{"formula": "amorphous 53ZnO–30SnO₂–17SiO₂ (mol%)", "xc": "r2SCAN+rVV10", "remark": "a learned potential made the glass", "site-averaged O Born charge [e]": -1.96, "site-averaged Si Born charge [e]": 3.29, "site-averaged Sn Born charge [e]": 3.94, "site-averaged Zn Born charge [e]": 2.16}
{"formula": "amorphous 66.7HfO₂–24.7Al₂O₃–8.7Ta₂O₅ (mol%)", "xc": "r2SCAN+rVV10", "remark": "a learned potential made the glass", "site-averaged Al Born charge [e]": 3.07, "site-averaged Hf Born charge [e]": 4.90, "site-averaged O Born charge [e]": -2.29, "site-averaged Ta Born charge [e]": 5.62}